Calculated properties

| Crystal | Symmetry | observed | Theory | Remark | Result |
|---|---|---|---|---|---|
| Cd2CsMg2P3 | P4mm, #99 | - | PBEsol | without LO-TO splitting | ω_max(Γ) 349 cm-1 |
| B1 AlN | - | AlN (P63mc): electron mobility 426 cm²/(V s); AlN (wurtzite, P63mc): hole mobility 14 cm²/(V s) (300 K, intrinsic) | PBEsol on HSE06 bands + spin-orbit coupling | - | mean mobility of electrons over crystal directions at room temperature 807.9 cm²/(V s); average in-plane electron mobility at room temperature (strain plane) 807.9 cm²/(V s); electron mobility μe normal to the strain plane at room temperature 807.9 cm²/(V s); isotropically averaged hole mobility (T = 300 K) 70.22 cm²/(V s); μh (strain-plane average, 300 K) 70.22 cm²/(V s); hole mobility μh normal to the plane of strain at room temperature 70.22 cm²/(V s) |
| Ba2SrCaTe4 | Cmmm | - | SevenNet-0 (machine-learned potential) | - | mean atomic volume 39.9 A^3/atom |
| VWC | P31m | - | PET-OMAD-S (machine-learned potential) | - | mean atomic volume 11.5 A^3/atom |